First-principles data

## In2AsP (Pna2_1)
HSE06 hybrid DFT results
formation enthalpy: -0.33 eV per atom

## AlGa2MgLiTe4 (P2_1/c)
r2SCAN+rVV10 results
E_hull (compound itself excluded from the hull): 26 meV per atom

## Al2BeS4 (Fd-3m)
HSE06 hybrid DFT results
computed min. direct gap: 3.22 eV

## VSn3Cu3Pb3Sr3S16 (R3c), temperature: 300
Boltzmann equation in PET-MAD, on a structure that the potential relaxed and DFT didn't results
MLIP-BTE fraction of phonon thermal conductivity arising from intermode tunneling at 300 K: 47.56 %
relative weight of the four-phonon channel in the scattering of phonons that carry heat, from MLIP-based Boltzmann transport at 300 K: 12.2 %
thermal-conductivity-weighted median phonon mean free path at 300 K from the BTE with a machine-learning interatomic potential: 32.6 nm
MLIP lattice thermal conductivity in the a direction at 300 K from the phonon BTE: 0.46 W/(m K)
phononic thermal conductivity κ_ph parallel to the crystallographic b axis at 300 K from the BTE with a machine learning potential (MLP): 0.46 W/(m K)
lattice thermal conductivity κ_L in the c direction at 300 K from the phonon BTE with a machine learning interatomic potential: 0.55 W/(m K)

## tungsten pentoxide (Pba2), temperature: 300
r2SCAN+U results
remark: without scattering by spins
lattice thermal conductivity along the most conductive direction at 300 K (BTE, r2SCAN+U): 14.98 W/(m K)
orientation-averaged κ_ph at 300 K with all elements monoisotopic (Boltzmann transport, r2SCAN with a Hubbard U correction): 13.13 W/(m K)
r2SCAN+U phonon thermal conductivity in the a direction at 300 K from Boltzmann transport theory: 12.31 W/(m K)
b-axis κ_L at 300 K from the phonon BTE with r2SCAN+U: 11.92 W/(m K)
lattice thermal conductivity along the c axis at 300 K (BTE, r2SCAN+U): 14.98 W/(m K)

## PtZrSi (F-43m), temperature: 300, bands: hse06, carriers: holes, doping: 19
perturbation theory (r2SCAN) results
ε_inf specified in the AMSET settings: 14.8

## Bi8Sn2CuRh9Zr10 (P-4), temperature: 300
Boltzmann equation in PET-MAD, on a structure that the potential relaxed and DFT didn't results
relative weight of the four-phonon channel in the scattering of phonons that carry heat, from MLIP-based Boltzmann transport at 300 K: 3.9 %
thermal-conductivity-weighted median phonon mean free path at 300 K from the BTE with a machine-learning interatomic potential: 77.4 nm
MLIP lattice thermal conductivity in the a direction at 300 K from the phonon BTE: 6.11 W/(m K)
phononic thermal conductivity κ_ph parallel to the crystallographic b axis at 300 K from the BTE with a machine learning potential (MLP): 6.11 W/(m K)
lattice thermal conductivity κ_L in the c direction at 300 K from the phonon BTE with a machine learning interatomic potential: 6.80 W/(m K)

## Zn8Se7S (F-43m)
r2SCANh results
electronic dielectric constant: 5.93
lowest zone-center optical phonon frequency: 57 cm⁻¹
highest optical phonon frequency for q → 0 including the nonanalytic term: 294 cm⁻¹

## Ba2SiO3CN2 (P-62m)
PBE0 results
cell volume per atom: 18.6 A^3/atom

## Re3B (R-3c)
r2SCAN meta-GGA results
theoretical density: 18.44 g/cm³
E_hull (compound itself excluded from the hull): 236 meV per atom
cohesive energy E_c: 7.19 eV per atom
DOS at the Fermi level: 0.56 per eV per atom
experiment: Re3B (orthorhombic, Cmcm): density 19.36 g/cm³ (theoretical density from lattice)

## HfSc3N4 (Pm-3m)
r2SCAN meta-GGA results
root-mean-square Fermi speed ⟨v_F²⟩^(1/2): 9.02 10⁵ m/s
ħω_p,a: 5.06 eV
unscreened plasma frequency along b: 5.06 eV
c-axis plasma frequency: 5.06 eV

## Ge3Te4S2 (Fdd2)
r2SCAN meta-GGA results
computed band gap: 1.22 eV

## CoMn3B4 (Cmc2_1)
phonons alone in PBEsol, with the spins held in order, at 300 K results
intrinsic (phonon-limited) resistivity ρ at 300 K: 134.44 μΩ cm
electron mean free path due to electron-phonon scattering at 300 K: 1.8 nm

## BiGeTe3 (P-31m)
HSE06 hybrid DFT results
computed min. direct gap: 0.76 eV

## CaAs2O6 (P6_3/mcm)
r2SCAN meta-GGA results
computed band gap: 4.43 eV

## Pt5AsSe3 (P2_1)
r2SCAN meta-GGA results
cell volume per atom: 18.7 A^3/atom